Computed values

Task: estimate the GGA-PBEsol result for the band of the Ge-H stretch of GeH bonded to three Ge (4 modes per cell) at the reacting site before the step S-H* + HfCl4 → S-HfCl3* + HCl on SH/H-terminated Ge(100)-(2×1) (one of each per dimer, all SH on the same side of the dimer row) (1.3 nm² cell).
Answer: mean length of the stretching bonds 1.547 Å

Task: estimate the PBEsol ΔSCF on r2SCAN geometries result for an O atom (bonded to 1 Mo at 2.01 Å and 2 Hf at 2.03 to 2.05 Å; 2.9 Å from the defect's centre; 1.9 Å into the monoclinic HfO2(010) from the electrode's outer plane) at N on O's site (1.7 Å into the monoclinic HfO2(010) from the electrode's outer plane) in a stack of (010)-oriented monoclinic HfO$_{2}$ between (110)-oriented molybdenum electrodes with an additional 5.6 oxygen atoms per square nanometre (remark: atoms' shifts narrowly missed their lab check; one small model of the interface; the oxide's binding energies are probably too high).
Answer: core-level O 1s binding energy (from the Fermi level, calibrated to one measured line) 530.20 eV

Task: estimate the HSE06 on r2SCAN geometries result for an O atom (bonded to 3 In and 1 Ga; 3.28 Å from the defect) at interstitial H (charge -1; as a hydroxyl; nearest metals Ga at 2.5 Å, In at 2.7 Å, Ga at 2.7 Å, In at 2.9 Å and Ga at 3.1 Å) in amorphous InGaZnO_x (In/Ga/Zn molar ratio 3/1/1) (remark: such values missed their lab check; a learned potential made the glass; it may ionize in a larger cell; metals trap two of the electrons, and in HSE06 such forms are almost never as stable as charge +1; includes a lasting rearrangement of the glass).
Answer: quadrupole coupling C_Q of ¹⁷O 1.59 MHz

Q: What does LAK with a full core hole on r2SCAN geometries give for an O atom (neighbours Zn at 1.91 Å (which has 3 O), Zn at 1.98 Å (4 O), Zn at 2.05 Å (4 O), In at 2.27 Å (5 O); 1.65 Å from the defect) at an O vacancy (charge +2; the missing O was bonded to 4 Zn; nearest metals Zn at 1.9 Å, Zn at 2.2 Å, Zn at 2.5 Å, Zn at 2.5 Å and Zn at 3.3 Å) in amorphous In-Zn oxide (In:Zn = 1:5) (remark: such values missed their lab check; a learned potential made the glass)?
A: The shift of the onset of the O K-edge absorption (relative to the same atom without the defect) is 0.22 eV and the shift of the centroid of the O K-edge absorption (relative to the same atom without the defect) is -0.32 eV.

Q: What does r2SCAN+rVV10 give for the $\mathrm{Sn_{Se}}$ defect in orthorhombic GeSe?
A: The distance from the Sn atom to its nearest neighbour, Ge (charge +4) is 2.68 Å, the displacement of the Sn atom from the lattice site (charge +4) is 1.86 Å, the distance from the Sn atom to its nearest neighbour, Ge (charge +2) is 2.66 Å and the displacement of the Sn atom from the lattice site (charge +2) is 0.88 Å.

Task: estimate the r2SCAN on HSE06 geometries result for $\mathrm{N_{O}}$–$\mathrm{Sb_{Sn}}$ in rutile SnO$_{2}$ (charge +1, spin 1/2, about Cs symmetry, nucleus: Sb with 5 O at 1.98 to 2.01 Å and 1 N at 2.07 Å, part of the defect, 2.07 Å from the atom with the most spin).
Answer: quadrupole coupling eQVzz/h of ¹²¹Sb 118 MHz and net spin on the atom (in its Voronoi cell) -0.007 electrons

Q: What does r2SCAN+rVV10 give for the ligand transfer F* + BI3 → I* + BFI2, which hands I to a top Al atom (originally bonded to 3 O and 3 F) on fluorinated α-Al$_{2}$O$_{3}$(0001), θ(F) = 15.3 nm⁻² (1.37 nm² cell) (remark: this method missed its lab check on barriers; a surface atom is also pulled from its site)?
A: The activation barrier (from the adsorbed state) is 2.91 eV, the transition-state energy (relative to the separated reactants) is 2.51 eV, the reverse barrier (from the adsorbed products) is 0.81 eV and the overall barrier (largest rise from any state to a later one, desorption included) is 2.91 eV.

Task: estimate the HSEsol result for $\mathrm{Y_{Hf}}$–$\mathrm{H_{i}}$ in baddeleyite-type HfO$_{2}$ (in its lowest form at each charge) (remark: the supercell may bias an open shell's anisotropy; not checked against measurements).
Answer: slope of the formation energy with tensile biaxial strain in the (001) plane (charge +1, Fermi level at the valence band top) -167 meV/% and slope of the formation energy with tensile strain under uniaxial stress along [100] (charge +1, Fermi level at the valence band top) -28 meV/%

Q: What does r²SCAN give for Bi on Hf's site in HfSiO4 (I41/amd) (charge -1) (remark: such values missed their lab check; the frozen core may make Si's shifts 10 to 20% too large)?
A: The initial-state Si 2p binding-energy shift from the perfect crystal (mean over 2 atoms 3.0 Å from the defect's centre) is -0.47 eV and the initial-state Si 2p binding-energy shift from the perfect crystal (one atom 3.7 Å from the defect's centre) is -0.43 eV.

Q: What does HSE06-D3(BJ)//r2SCAN+rVV10 with a CCSD(T) cluster correction give for the etch step (*Si)3CH + NF2(g) → (*Si)3C• + NHF2(g) (NF2• taking H) on 4H-SiC(000$\bar{1}$):H (1 H per top C) (0.98 nm² cell) (remark: this method missed its lab check on barriers; on the hexagonally stacked one of this polytype's two terraces; semilocal DFT tends to lower or remove radicals' barriers)?
A: The transition-state energy (relative to the separated reactants) is 0.89 eV.

Q: What does r²SCAN give for Cu interstitial migration in zinc blende CdTe (F$\bar{4}$3m) (path: the lowest for long-range travel, charge +1) (remark: a rival form or path lies close; not checked against measurements)?
A: The migration volume (positive if pressure raises the barrier) is -2.5 Å³, the slope of the migration barrier with tensile biaxial strain in the (001) plane (minimum over orientations) is 1 meV/%, the slope of the migration barrier with tensile biaxial strain in the (001) plane (maximum over orientations) is 6 meV/%, the slope of the migration barrier with tensile strain under uniaxial stress along [110] (minimum over orientations) is -11 meV/% and the slope of the migration barrier with tensile strain under uniaxial stress along [110] (maximum over orientations) is 12 meV/%.

Q: What does r²SCAN give for an In atom (bonded to 6 O; 3.42 Å from the defect) at an O vacancy (charge +2; the missing O was bonded to 3 In and 1 Zn; nearest metals In at 2.3 Å, In at 2.5 Å, In at 2.6 Å, In at 2.8 Å and Zn at 2.9 Å) in amorphous In-Zn oxide (In:Zn = 2:1) (remark: not checked against measurements; a learned potential made the glass; includes a lasting rearrangement of the glass; without the cell's charged background, about 0.2 eV higher per unit of positive charge; with the core hole its sign may differ)?
A: The initial-state In 1s binding-energy shift (relative to its element's mean in the defect-free film) is 0.09 eV and the initial-state In 1s binding-energy shift (relative to the same atom without the defect) is 0.10 eV.

Task: estimate the r2SCAN-D4//ωB97X-D3(BJ) result for the gas-phase protolysis Hf(N(CH3)2)3Cp + HCOOH → Hf(N(CH3)2)3(HCOO) + CpH (remark: the same calculation in ωB97M-V missed its lab check on activation energies; part of the path wasn't followed, so the barrier may be higher).
Answer: activation enthalpy at 298 K (from separated reactants, singlet path) 20.4 kJ/mol

Q: What does GGA-PBEsol give for the band of the rock of CH3 bonded to O (6 modes per cell) at the reacting site before the step O-Hf(OMe)3* + H2S → O-Hf(OMe)2(SH)* + MeOH (earlier: Hf(OMe)4 monomer binds at O-H and loses OMe as MeOH) on α-cristobalite SiO$_{2}$(101) surface with 4.9 single silanol groups per nm² (1.6 nm² cell) (remark: not checked against measurements)?
A: The infrared intensity (per cell, field normal to the surface) is 3.8 km/mol.

Q: What does BEEF-vdW on rev-vdW-DF2 geometries give for an ordered monolayer of the amine C10H6F17N (R-NH2 → RNH2*, R = 1H,1H,2H,2H-perfluorodecyl) on pristine Ir(111) (2.62 molecules per nm², 1 per cell) (remark: not checked against measurements)?
A: The work function of the uncoated surface is 5.72 eV.

Task: estimate the r2SCAN molecular dynamics result for the recoil ejection of Si from the surface of bare p(2×2) buckled-dimer (100) surface of silicon modified by adding 10.2 chlorine atoms per square nanometer (kick along the outward normal to the Si atom and not to its ligands, which has 1 Si-Si and 3 Si-Cl bonds to the surface or its ligands and lies 1.03 Å below the highest atom, 1.18 nm² cell at 0 K) (remark: this method missed its lab check on differences between elements' cohesive energies; it passes close to another atom).
Answer: threshold recoil energy (at which the Si leaves as SiCl3) 4.23 eV

Q: What does HSE give for Ge on Al's site next to Mg on Al's site in wurtzite AlN (P63mc) (charge +1, spin 1/2, about Cs symmetry, nucleus: Mg with 4 N at 1.99 to 2.20 Å, part of the defect, 2.2 Å from the atom with the most spin)?
A: The quadrupole coupling eQVzz/h of ²⁵Mg is 20.7 MHz, the field-gradient asymmetry η is 0.24, the net spin on the atom (in its Voronoi cell) is 0.028 electrons, the net s spin on the atom (in its PAW sphere) is -0.003 electrons, the net p spin on the atom (in its PAW sphere) is 0.008 electrons and the net d spin on the atom (in its PAW sphere) is 0.005 electrons.

Q: What does ωB97M-V//r2SCAN+rVV10 give for SiF$_{4}$ adsorption on GaN(0001) covered by NH$_{2}$ on 0.75 and NH$_{3}$ on 0.25 of the top Ga atoms (coverage 0.95 per nm², intact) (remark: not checked against measurements; the slab has an unscreened polarization field)?
A: The adsorption energy (negative if bound) is -0.33 eV.

Task: estimate the HSE result for $\mathrm{Ge_{Ga}}$–$\mathrm{Zn_{Ga}}$ in monoclinic Ga$_{2}$O$_{3}$ (in its lowest form at each charge) (remark: the pair may not be bound; not checked against measurements).
Answer: relaxation volume (charge +2, Fermi level at the valence band top) 4.7 Å³ and relaxation volume (charge +2, Fermi level at the conduction band bottom) 19.5 Å³

Q: What does r2SCAN+rVV10 give for the band of the wag of NH2 bonded to Hf and Si (the lower in wavenumber of 2 such; one mode per cell) at the reacting site before the step N-HfCl2(NH2)* + NH3 → N-HfCl(NH2)2* + HCl (earlier: HfCl4 binds at N-H and loses Cl as HCl, then NH3 replaces the grafted group's Cl with NH2, releasing HCl) on NH$_{2}$/NH-terminated β-Si$_{3}$N$_{4}$(0001) (6.0 NH$_{2}$ nm⁻², 6.0 NH nm⁻²) (1.5 nm² cell) (remark: not checked against measurements)?
A: The infrared intensity (per cell, field normal to the surface) is 82 km/mol.

Q: What does HSE06 on r2SCAN geometries give for C-substituted AlSb (F-43m, 3.12% C occupancy on the Al site, 5.4×10²⁰ cm⁻³) (periodic array of neutral dopants, at the undoped r2SCAN+rVV10 lattice, no spin-orbit coupling) (remark: not checked against measurements)?
A: The calculated mean energy of the majority-spin impurity band in the gap (above the valence band edge) is 0.66 eV, the calculated bottom of the majority-spin impurity band in the gap (above the valence band edge) is 0.27 eV, the calculated top of the majority-spin impurity band in the gap (above the valence band edge) is 0.74 eV, the filling of the majority-spin impurity band in the gap is 100 %, the share on C of the majority-spin impurity band in the gap is 16 % and the share on C's neighbors of the majority-spin impurity band in the gap is 47 %.

Task: estimate the PBE0-D3(BJ) on r2SCAN+rVV10 geometries result for the reaction Si-N + HCl → Si-Cl + H-N of one molecule with one Si-N bond in vitreous Hf$_{2}$Si$_{2}$O$_{5}$N$_{2}$ (at one 1.72 Å bond picked as typical, with the attacked Si bonded to 2 O and 2 N, and the leaving N to 3 Si at angles of 109° and 128° to the bond) (remark: a learned potential made the glass; the attacked bond doesn't fully break).
Answer: calculated gap of the cell at Γ (at the transition state) 5.08 eV and calculated gap of the cell at Γ (in the product) 5.03 eV

Q: What does TASK on r2SCAN geometries give for rhombohedral InGaZnO$_{4}$ (R3m) with Re substituting for 11.1% of the Zn (1.4×10²¹ dopants per cm³) (crystal with Ga and Zn in separate layers, periodic array of neutral dopants, at the undoped r2SCAN lattice, site symmetry 1, no spin-orbit coupling) (remark: the same calculation in HSE06 missed its lab check; another form is close in energy, and other methods may prefer it)?
A: The Fermi level above the valence band edge is 3.985 eV, the rise of the absorption edge is 1.308 eV, the optical effective mass of the electrons is 0.495 m_e and the unscreened plasma energy is 1.95 eV.

Task: estimate the GGA-PBEsol result for wurtzite GaN with In on 16.7% of the cation sites ((0001) film at +3% biaxial strain, one quasi-random Ga40In8N48 cell, lowest unconstrained path found for polarization reversal in 48 formula units) (remark: not checked against measurements).
Answer: switching barrier 94.3 meV per formula unit